Simulation summary

| compound | system | theory | remark | result |
|---|---|---|---|---|
| the aqueous cleavage of the Si-N bond of Si(OH)3-N(SiH3)2 (a cluster model of silicon nitride) by water (helped by F⁻) | 3 further explicit waters, etchant at 1 mol/L, an alternative to the lowest path found, associative path | LC-ωPBE-D3(BJ)/SMD//B3LYP-D4 | this method missed its lab check; ωB97M-V's Si-N barriers are far below those from measured etch rates | Gibbs free energy of activation ΔG‡ at 25 °C for the greatest climb from the reactants or any previously reached minimum 103.3 kJ/mol |
| the aqueous cleavage of the B-O bond of B(OH)2-OSi(OH)3 (a cluster model of borosilicate glass) by HF with H3O⁺ | 3 further explicit waters, etchant at 1 mol/L, its parts already together, an alternative to the lowest path found, associative path | r2SCAN-D4/SMD//B3LYP-D4 | this method missed its lab check | Gibbs free energy of activation ΔG‡ at 25 °C for the greatest climb from the reactants or any previously reached minimum 42.7 kJ/mol |
| reaction of the F⁻ anion with the silicon nitride model compound Si(OH)2F-NHSiH3 to break the Si–N bond under aqueous conditions | associative attack at 1 molar etchant, with 3 more water molecules included explicitly | ωB97M-V/SMD//B3LYP-D4 | this method missed its lab check; ωB97M-V's Si-N barriers are far below those from measured etch rates | Gibbs free energy of activation ΔG‡ at 25 °C for the greatest climb from the reactants or any previously reached minimum 59.4 kJ/mol; log10 of the Eyring rate constant per bond (s⁻¹) at 25 °C and 1 M etchant 2.4; dilute-limit log k at 25 °C (k = second-order Eyring rate constant per bond in M⁻¹ s⁻¹) 2.6 |
| the aqueous cleavage of the Ta-O bond of TaO(OH)2-OTaO(OH)2 (a cluster model of Ta2O5) by H2SO4 | 3 further explicit waters, etchant at 1 mol/L, its parts already together, an alternative to the lowest path found, a path on which the metal first binds the new group | ωB97M-V/SMD//B3LYP-D4 | this method missed its lab check; rough, as a constrained structure stands in for a saddle; the metal has fewer neighbors than in many solids, so may react far more easily than its film; the metal may hold too few waters; ωB97M-V's barriers on metals are below measured ones; forms with a further bridge, which can be much lower, were left out | Gibbs free energy of activation ΔG‡ at 25 °C for the greatest climb from the reactants or any previously reached minimum 67.5 kJ/mol |
| the aqueous cleavage of the B-O bond of B(OH)2-OB(OH)2 (a cluster model of B2O3) by F⁻ | 3 further explicit waters, etchant at 1 mol/L, associative path | r2SCAN-D4/SMD//B3LYP-D4 | this method missed its lab check | Gibbs free energy of activation ΔG‡ at 25 °C for the greatest climb from the reactants or any previously reached minimum 59.4 kJ/mol; log10 of the Eyring rate constant per bond (s⁻¹) at 25 °C and 1 M etchant 2.4 |
| aqueous cleavage of the Si-O bond of Si(CH(CH3)2)(OH)2-OSiH3 (a cluster model of a low-k film or a silane's monolayer) by acid hydrolysis with H3O⁺ | associative attack at 1 molar etchant, with 3 more water molecules included explicitly | PBE0-D3(BJ)/SMD//B3LYP-D4 | this method missed its lab check; probably too high, as the hydronium must stay beside the bond | Gibbs free energy of activation ΔG‡ at 25 °C for the greatest climb from the reactants or any previously reached minimum 96.5 kJ/mol; log10 of the Eyring rate constant per bond (s⁻¹) at 25 °C and 1 M etchant -4.1 |
| the aqueous cleavage of the Si-O bond of Si(OH)3-OH by HCl | 3 further explicit waters, etchant at 1 mol/L, its parts already together, associative path | PBE0-D3(BJ)/SMD//B3LYP-D4 | this method missed its lab check | Gibbs free energy of activation ΔG‡ at 25 °C for the greatest climb from the reactants or any previously reached minimum 78.8 kJ/mol; base-10 logarithm of the per-bond Eyring rate in s⁻¹ at 25 °C and a pre-associated etchant concentration of 1 mol L⁻¹ -1.0 |
| the aqueous cleavage of the Si-Si bond of Si(OH)3-SiH3 (a cluster model of silicon) by water | 6 further explicit waters, in pure water, associative path | LC-ωPBE-D3(BJ)/SMD//B3LYP-D4 | this method missed its lab check | Gibbs free energy of activation ΔG‡ at 25 °C for the greatest climb from the reactants or any previously reached minimum 100.8 kJ/mol; base-10 logarithm of the per-bond Eyring rate (s⁻¹) in neat water at 25 °C -4.9 |
| Ge–Si bond oxidation in GeH2(SiH3)-SiH3 (SiGe model cluster) by aqueous HO2⁻ | 2 extra explicit H2O, [etchant] = 1 M, multistep oxidation pathway | PBE0-D3(BJ)/SMD//B3LYP-D4 | this method missed its lab check; ωB97M-V's barriers for Ge and SiGe are far above those from measured etch rates | Gibbs free energy of activation ΔG‡ at 25 °C for the greatest climb from the reactants or any previously reached minimum 42.5 kJ/mol; log10 of the Eyring rate constant per bond (s⁻¹) at 25 °C and 1 M etchant 5.3 |
| wet chemical oxidation of the Si-Si bond in silicon (cluster model SiH2(SiH3)-SiH3) by aqueous HO2⁻ | 3 addl. explicit H2O, 1 M etchant, alt. path (not lowest found), stepwise oxidation | r2SCAN-D4/SMD//B3LYP-D4 | this method missed its lab check | Gibbs free energy of activation ΔG‡ at 25 °C for the greatest climb from the reactants or any previously reached minimum 28.9 kJ/mol |
| the aqueous cleavage of the Ti-N bond of Ti(OH)3-NHTi(OH)3 (a cluster model of the oxidised surface of a nitride of Ti) by HCl | 3 further explicit waters, etchant at 1 mol/L, its parts already together, a path on which the metal first binds the new group | ωB97M-V/SMD//B3LYP-D4 | this method missed its lab check; the metal has fewer neighbors than in many solids, so may react far more easily than its film; the metal may hold too few waters; ωB97M-V's barriers on metals are below measured ones; forms with a further bridge, which can be much lower, were left out | Gibbs free energy of activation ΔG‡ at 25 °C for the greatest climb from the reactants or any previously reached minimum 16.8 kJ/mol; base-10 logarithm of the per-bond Eyring rate in s⁻¹ at 25 °C and a pre-associated etchant concentration of 1 mol L⁻¹ 9.9 |
| Si–N bond-breaking step in wet etching of silicon nitride by aqueous HF (SiH-NH at one corner of a Si4(NH)6 cage cluster, H at the others) | 3 additional explicit waters, etchant concentration 1 mol/L, direct mechanism with no adduct formation, alternative to the lowest-energy path located | ωB97M-V/C-PCM//B3LYP-D4 | this method missed its lab check; the vibrations don't confirm a saddle; ωB97M-V's Si-N barriers are far below those from measured etch rates | Gibbs free energy of activation ΔG‡ at 25 °C for the greatest climb from the reactants or any previously reached minimum 35.5 kJ/mol |
| breaking of the Si-N bond by NH2O⁻(aq) in SiN_x modeled as the cluster Si(OH)3-N(SiH3)2 | associative attack at 1 molar etchant, with 3 more water molecules included explicitly | PBE0-D3(BJ)/SMD//B3LYP-D4 | this method missed its lab check; ωB97M-V's Si-N barriers are far below those from measured etch rates | Gibbs free energy of activation ΔG‡ at 25 °C for the greatest climb from the reactants or any previously reached minimum 78.9 kJ/mol; log10 of the Eyring rate constant per bond (s⁻¹) at 25 °C and 1 M etchant -1.0 |
| aqueous cleavage of the Si-Si bond of SiF-Si across the dimer of a nine-atom cage cut from Si(100) and capped with H (a cluster model of silicon) by F⁻ | associative attack at 1 molar etchant, with 3 more water molecules included explicitly | ωB97M-V/C-PCM//B3LYP-D4 | this method missed its lab check | Gibbs free energy of activation ΔG‡ at 25 °C for the greatest climb from the reactants or any previously reached minimum 40.5 kJ/mol; log10 of the Eyring rate constant per bond (s⁻¹) at 25 °C and 1 M etchant 5.7 |
| cleavage of the Ge–O bond by HF in water for the GeF3-OGe(OH)3 cluster model of GeO2 | 3 additional explicit waters, etchant concentration 1 mol/L, associative mechanism, alternative to the lowest-energy path located | PBE0-D3(BJ)/SMD//B3LYP-D4 | this method missed its lab check; rough, as a constrained structure stands in for a saddle | Gibbs free energy of activation ΔG‡ at 25 °C for the greatest climb from the reactants or any previously reached minimum 35.8 kJ/mol |
| the aqueous cleavage of the B-N bond of B(OH)2-NHBH2 (a cluster model of boron nitride) by water (helped by H3PO4) | 3 further explicit waters, etchant at 1 mol/L, associative path | ωB97M-V/C-PCM//B3LYP-D4 | this method missed its lab check | Gibbs free energy of activation ΔG‡ at 25 °C for the greatest climb from the reactants or any previously reached minimum 88.2 kJ/mol; log10 of the Eyring rate constant per bond (s⁻¹) at 25 °C and 1 M etchant -2.7 |
| the aqueous cleavage of the Si-N bond of Si(NHSiH3)3-NH2 (a cluster model of silicon nitride) by OH⁻ with N(CH3)4⁺ | 3 further explicit waters, etchant at 1 mol/L, its parts already together, associative path | PBE0-D3(BJ)/SMD//B3LYP-D4 | this method missed its lab check; ωB97M-V's Si-N barriers are far below those from measured etch rates | Gibbs free energy of activation ΔG‡ at 25 °C for the greatest climb from the reactants or any previously reached minimum 50.7 kJ/mol; base-10 logarithm of the per-bond Eyring rate in s⁻¹ at 25 °C and a pre-associated etchant concentration of 1 mol L⁻¹ 3.9 |
| neutral aqueous hydrolysis of GeH(OH)2–SiH3 (a cluster mimicking SiGe) at the Ge–Si bond | 3 additional explicit water molecules, pure water, direct pathway without an adduct | LC-ωPBE-D3(BJ)/SMD//B3LYP-D4 | this method missed its lab check; ωB97M-V's barriers for Ge and SiGe are far above those from measured etch rates | Gibbs free energy of activation ΔG‡ at 25 °C for the greatest climb from the reactants or any previously reached minimum 176.5 kJ/mol; base-10 logarithm of the per-bond Eyring rate (s⁻¹) in neat water at 25 °C -18.1 |
| the aqueous cleavage of the P-O bond of [PH(O)2-OPH(O)2]²⁻ by water | 3 further explicit waters, in pure water, an alternative to the lowest path found, direct path with no adduct | ωB97M-V/C-PCM//B3LYP-D4 | this method missed its lab check; continuum solvation is poor at so high a charge | Gibbs free energy of activation ΔG‡ at 25 °C for the greatest climb from the reactants or any previously reached minimum 148.5 kJ/mol |
| aqueous Si–Cl bond cleavage in Si(OH)3-Cl by H2O with the assistance of HF | adduct-free direct pathway, 1 M etchant, 3 added explicit waters | DLPNO-CCSD(T)/CBS//B3LYP-D4 plus ωB97M-V/SMD solvation | this method missed its lab check | Gibbs free energy of activation ΔG‡ at 25 °C for the greatest climb from the reactants or any previously reached minimum 58.1 kJ/mol; log10 of the Eyring rate constant per bond (s⁻¹) at 25 °C and 1 M etchant 2.6 |
| HF-mediated Si–O bond hydrolysis in Si(OH)F2–OSiH3 (SiO2 cluster model) in water | associative attack at 1 molar etchant, with 3 more water molecules included explicitly | ωB97M-V/C-PCM//B3LYP-D4 | this method missed its lab check | Gibbs free energy of activation ΔG‡ at 25 °C for the greatest climb from the reactants or any previously reached minimum 62.3 kJ/mol; log10 of the Eyring rate constant per bond (s⁻¹) at 25 °C and 1 M etchant 1.9 |
| Nb-N bond breaking by aqueous HF etchant on surface-oxidized Nb nitride (surface cluster model NbO(OH)2-NHNbO(OH)2) | with 3 extra explicit water molecules and 1 M etchant, route where the new group first attaches to the metal | ωB97M-V/C-PCM//B3LYP-D4 | this method missed its lab check; the metal has fewer neighbors than in many solids, so may react far more easily than its film; the metal may hold too few waters; ωB97M-V's barriers on metals are below measured ones; forms with a further bridge, which can be much lower, were left out | Gibbs free energy of activation ΔG‡ at 25 °C for the greatest climb from the reactants or any previously reached minimum 49.4 kJ/mol; log10 of the Eyring rate constant per bond (s⁻¹) at 25 °C and 1 M etchant 4.1 |
| cleavage of the Ga–Sb bond by HBr in water for the Ga(OH)2(H2O)-SbH2 cluster model of GaSb | adduct-free direct pathway, 1 M etchant as a preformed complex, 3 added explicit waters | r2SCAN-D4/SMD//B3LYP-D4 | this method missed its lab check; a lower path may exist; the metal has fewer neighbors than in many solids, so may react far more easily than its film; the metal may hold too few waters; ωB97M-V's barriers on metals are below measured ones | Gibbs free energy of activation ΔG‡ at 25 °C for the greatest climb from the reactants or any previously reached minimum 75.5 kJ/mol; base-10 logarithm of the per-bond Eyring rate in s⁻¹ at 25 °C and a pre-associated etchant concentration of 1 mol L⁻¹ -0.4 |
| cleavage of the Si–O bond in Si(OH)2F-OH by aqueous HF | associative attack at 1 molar etchant, with 3 more water molecules included explicitly | LC-ωPBE-D3(BJ)/SMD//B3LYP-D4 | this method missed its lab check | Gibbs free energy of activation ΔG‡ at 25 °C for the greatest climb from the reactants or any previously reached minimum 40.8 kJ/mol; log10 of the Eyring rate constant per bond (s⁻¹) at 25 °C and 1 M etchant 5.6 |
| Si-O bond breaking by HF2⁻(aq) in SiO2 modeled as a SiF3-OSi(OH)3 cluster | 3 additional explicit waters, etchant concentration 1 mol/L, associative mechanism, alternative to the lowest-energy path located | DLPNO-CCSD(T)/CBS//B3LYP-D4 plus ωB97M-V/SMD solvation | this method missed its lab check | Gibbs free energy of activation ΔG‡ at 25 °C for the greatest climb from the reactants or any previously reached minimum 27.6 kJ/mol |
| cleavage of the Si–O bond in Si(OSiH3)(CH3)2-OSiH3, a molecular model of low-k organosilicate glass, by aqueous HF + H3O⁺ | adduct-free direct pathway, 1 M etchant as a preformed complex, 3 added explicit waters | ωB97M-V/C-PCM//B3LYP-D4 | this method missed its lab check | Gibbs free energy of activation ΔG‡ at 25 °C for the greatest climb from the reactants or any previously reached minimum 87.6 kJ/mol; base-10 logarithm of the per-bond Eyring rate in s⁻¹ at 25 °C and a pre-associated etchant concentration of 1 mol L⁻¹ -2.5 |
| aqueous-phase Si–O hydrolysis of Si(OH)3-OGe(OH)3, a cluster mimicking the oxide on SiGe, with H3O⁺ as the acid | associative attack at 1 molar etchant, with 3 more water molecules included explicitly | r2SCAN-D4/SMD//B3LYP-D4 | this method missed its lab check; probably too high, as the hydronium must stay beside the bond | Gibbs free energy of activation ΔG‡ at 25 °C for the greatest climb from the reactants or any previously reached minimum 79.5 kJ/mol; log10 of the Eyring rate constant per bond (s⁻¹) at 25 °C and 1 M etchant -1.1 |
| the aqueous cleavage of the Si-C bond of Si(OH)3-CH2CH2SiH3 (a cluster model of SiC or SiCO) by water | 3 further explicit waters, in pure water, an alternative to the lowest path found, dissociative path | r2SCAN-D4/SMD//B3LYP-D4 | this method missed its lab check | Gibbs free energy of activation ΔG‡ at 25 °C for the greatest climb from the reactants or any previously reached minimum 183.8 kJ/mol |
| hydrolytic Si–N scission mediated by aqueous H2SO4 in a Si(NHSiH3)2F-NHSiH3 cluster representing silicon nitride | 3 more waters included explicitly, 1 mol dm⁻³ etchant with its components already associated, proceeds associatively, not by the lowest path found | ωB97M-V/SMD//B3LYP-D4 | this method missed its lab check; rough, as a constrained structure stands in for a saddle; ωB97M-V's Si-N barriers are far below those from measured etch rates | Gibbs free energy of activation ΔG‡ at 25 °C for the greatest climb from the reactants or any previously reached minimum 74.9 kJ/mol |
| OH⁻ attack on Ge(OH)3-F in water leading to Ge–F cleavage | 3 additional explicit waters, etchant concentration 1 mol/L, associative mechanism, alternative to the lowest-energy path located | ωB97M-V/C-PCM//B3LYP-D4 | this method missed its lab check | Gibbs free energy of activation ΔG‡ at 25 °C for the greatest climb from the reactants or any previously reached minimum 30.3 kJ/mol |
| Si–C bond cleavage in Si(NH2)3-CH2SiH3 (a cluster model of SiCN) by F⁻ in aqueous solution | associative attack at 1 molar etchant, with 3 more water molecules included explicitly | PBE0-D3(BJ)/SMD//B3LYP-D4 | this method missed its lab check | Gibbs free energy of activation ΔG‡ at 25 °C for the greatest climb from the reactants or any previously reached minimum 146.7 kJ/mol; log10 of the Eyring rate constant per bond (s⁻¹) at 25 °C and 1 M etchant -12.9 |
| NH3-mediated Ga–As bond hydrolysis in Ga(OH)2(H2O)–AsH2 (GaAs cluster model) in water | microsolvated by 3 additional H2O, c(etchant) = 1 mol/L, bond hydrolysis | r2SCAN-D4/SMD//B3LYP-D4 | this method missed its lab check; the metal has fewer neighbors than in many solids, so may react far more easily than its film; the metal may hold too few waters; ωB97M-V's barriers on metals are below measured ones | ΔG‡(25 °C, largest rise from reactants or any earlier minimum, incl. off-path) 81.6 kJ/mol; log10 of the Eyring rate constant per bond (s⁻¹) at 25 °C and 1 M etchant -1.5 |